First-principles data

Within GGA-PBEsol, FePt2Ga (space group I4/mmm) (uniaxial [001] strain of +1%) is found to have a mean atomic volume of 14 Å³ per atom.